tetragonal CaCdHg<sub>6</sub>S<sub>8</sub> (P-42m, no. 111), P = 4 GPa by GLLB-SC => direction-averaged hole mass m<sub>h</sub> (harmonic mean) 0.293 m0
Sc<sub>2</sub>Se<sub>2</sub>Te, two-dimensional structure, biaxial in-plane strain ε = +1.2% by DFT (LDA) => direction-averaged hole mass m<sub>h</sub> (harmonic mean) 0.175 m0
tetragonal Li<sub>4</sub>AsH (I4<sub>1</sub>/a, no. 88), -2.25% axial strain in the [001] direction by revPBE => direction-averaged hole mass m<sub>h</sub> (harmonic mean) 0.980 m0, energy difference ΔE with respect to the unstrained lattice 0.956 meV atom⁻¹, uniaxial normal stress (compression negative) -1.331 GPa
monoclinic zinc metastannate (C2/m, no. 12), +2% axial strain in the [010] direction by DFT-PBEsol (remark: doubtful) => direction-averaged hole mass m<sub>h</sub> (harmonic mean) 2.829 m0
monoclinic ordered WSe<sub>1.5</sub>S<sub>0.5</sub> (Cm, no. 8), biaxial ε<sub>∥</sub> = +1.5%, (100) plane by GFN1-xTB (tight binding) => direction-averaged hole mass m<sub>h</sub> (harmonic mean) 0.619 m0, energy difference ΔE with respect to the unstrained lattice 5.262 meV atom⁻¹, average in-plane stress (tensile positive) 3.006 GPa
cubic ordered Sn<sub>0.75</sub>Si<sub>0.25</sub>C (P-43m, no. 215), biaxial ε<sub>∥</sub> = +0.8%, (001) plane by LAK => direction-averaged hole mass m<sub>h</sub> (harmonic mean) 0.477 m0, energy difference ΔE with respect to the unstrained lattice 1.576 meV atom⁻¹, average in-plane stress (tensile positive) 2.137 GPa
hexagonal ordered W<sub>0.75</sub>Mo<sub>0.25</sub>O<sub>2</sub> (P-6m2, no. 187) by r²SCAN+rVV10 => direction-averaged hole mass m<sub>h</sub> (harmonic mean) 0.498 m0, isotropic shear modulus μ (Hill approximation) 66.92 GPa, VRH-averaged elastic modulus E 168.9 GPa, elastic stiffness c11 558.5 GPa, elastic stiffness c12 192.6 GPa
Rb2PbO3 (Cmcm) by DFT-PBEsol (remark: doubtful) => direction-averaged hole mass m<sub>h</sub> (harmonic mean) 2.222 m0
gray selenium, +2% axial strain along [11-20] at fixed cross-section by r²SCAN+D3(BJ) (remark: doubtful) => direction-averaged hole mass m<sub>h</sub> (harmonic mean) 0.394 m0 [lab value: unstrained Se (trigonal, P3121): hole mass 1.4 m_e (density-of-states)]
trigonal GaAl<sub>2</sub>PAs<sub>2</sub> (P3m1, no. 156), -0.75% axial strain in the [0001] direction by DFT-r2SCAN => direction-averaged hole mass m<sub>h</sub> (harmonic mean) 0.231 m0, energy difference ΔE with respect to the unstrained lattice 0.571 meV atom⁻¹, uniaxial normal stress (compression negative) -1.094 GPa
orthorhombic Hf<sub>2</sub>ZrTiO<sub>8</sub> (Pmm2, no. 25), biaxial ε<sub>∥</sub> = -1%, (001) plane by DFT-PBE => direction-averaged hole mass m<sub>h</sub> (harmonic mean) 2.946 m0, energy difference ΔE with respect to the unstrained lattice 1.332 meV atom⁻¹, average in-plane stress (tensile positive) -1.006 GPa
orthorhombic sodium niobate (Amm2, no. 38), -1% axial strain in the [010] direction by DFT-PBE (remark: doubtful) => direction-averaged hole mass m<sub>h</sub> (harmonic mean) 1.614 m0
beta-gallium selenide (P6<sub>3</sub>/mmc, no. 194), P = 1 GPa by r²SCAN+D3(BJ) => direction-averaged hole mass m<sub>h</sub> (harmonic mean) 0.261 m0 [lab value: GaSe (hexagonal, P63/mmc) at ambient pressure: hole mass 0.8 m_e (in the basal plane)]
InScZnO4 (R3m), at 12 GPa by rev-vdW-DF2 => direction-averaged hole mass m<sub>h</sub> (harmonic mean) 1.781 m0
In2S3 (I41/amd) by DFT (LDA) => direction-averaged hole mass m<sub>h</sub> (harmonic mean) 1.214 m0
monoclinic ordered Cd<sub>0.5</sub>Hg<sub>0.5</sub>I<sub>2</sub> (C2/m, no. 12) by GLLB-SC (remark: doubtful) => direction-averaged hole mass m<sub>h</sub> (harmonic mean) 0.801 m0
Zr2Se3S, sheet, +1.5% biaxial strain in its plane by MS2 => direction-averaged hole mass m<sub>h</sub> (harmonic mean) 0.224 m0, energy difference ΔE with respect to the unstrained lattice 4.086 meV atom⁻¹, average in-plane stress (tensile positive) 1.202 N/m
Rb3NbO8 (I-42m), -1.5% biaxial strain in the (100) plane by DFT-r2SCAN (remark: doubtful) => direction-averaged hole mass m<sub>h</sub> (harmonic mean) 4.348 m0
trigonal PbSnP<sub>2</sub> (P3m1, no. 156) by DFT (LDA) (remark: doubtful: the gap is so narrow that the bands may be inverted) => direction-averaged hole mass m<sub>h</sub> (harmonic mean) 0.359 m0
monoclinic arsenic triselenide (C2/m, no. 12) by PBE+D3(BJ) (remark: doubtful: the k-points may have missed a band edge, or a crossing of bands) => direction-averaged hole mass m<sub>h</sub> (harmonic mean) 0.233 m0
BaSrHf2O6 (P4/mmm) by GLLB-SC (remark: doubtful) => direction-averaged hole mass m<sub>h</sub> (harmonic mean) 1.498 m0
trigonal K<sub>3</sub>NaSe<sub>2</sub>O<sub>8</sub>, +3% axial strain in the [1-100] direction by DFT-PBEsol (remark: doubtful: two programs disagree under PBEsol) => direction-averaged hole mass m<sub>h</sub> (harmonic mean) 4.837 m0
trigonal ScGe<sub>2</sub>SbS<sub>5</sub> (P3m1, no. 156) by revPBE => direction-averaged hole mass m<sub>h</sub> (harmonic mean) 1.248 m0
rhombohedral ordered Sn<sub>0.2</sub>Si<sub>0.8</sub>C (R3m, no. 160), ε<sub>biax</sub> = +1.5% in the (10-10) plane, all other strains zero by DFT-PBEsol => direction-averaged hole mass m<sub>h</sub> (harmonic mean) 0.586 m0, energy difference ΔE with respect to the unstrained lattice 7.893 meV atom⁻¹, average in-plane stress (tensile positive) 7.266 GPa
cubic tin nitride (I-43d, no. 220) by DFT (LDA) (remark: doubtful: the gap is so narrow that the bands may be inverted) => direction-averaged hole mass m<sub>h</sub> (harmonic mean) 1.920 m0
trigonal SiH (P-3m1, no. 164), biaxial ε<sub>∥</sub> = -2%, (0001) plane by DFT (LDA) => direction-averaged hole mass m<sub>h</sub> (harmonic mean) 0.285 m0, energy difference ΔE with respect to the unstrained lattice 6.202 meV atom⁻¹, average in-plane stress (tensile positive) -3.134 GPa
Ge3Si3N8 (R-3m) by DFT-PBE => direction-averaged hole mass m<sub>h</sub> (harmonic mean) 0.661 m0
MgCd3Zn2S6 (P3m1) by DFT (LDA) => direction-averaged hole mass m<sub>h</sub> (harmonic mean) 0.409 m0
rhombohedral ordered Mg<sub>0.4</sub>Zn<sub>0.6</sub>O (R3m, no. 160) by DFT-PBEsol => direction-averaged hole mass m<sub>h</sub> (harmonic mean) 0.744 m0
triclinic YLaSiGeO<sub>7</sub> (P1, no. 1), biaxial ε<sub>∥</sub> = +2.4%, (010) plane by DFT-PBEsol => direction-averaged hole mass m<sub>h</sub> (harmonic mean) 2.662 m0, energy difference ΔE with respect to the unstrained lattice 8.377 meV atom⁻¹, average in-plane stress (tensile positive) 3.893 GPa
germanium phosphide, two-dimensional structure, biaxial in-plane strain ε = -0.5% by DFT-r2SCAN => direction-averaged hole mass m<sub>h</sub> (harmonic mean) 1.638 m0, energy difference ΔE with respect to the unstrained lattice 0.671 meV atom⁻¹, average in-plane stress (tensile positive) -0.557 N/m
monoclinic Mg4SSeTe2 (Pm), at 0.5 GPa by DFT-PBE (remark: doubtful) => direction-averaged hole mass m<sub>h</sub> (harmonic mean) 0.485 m0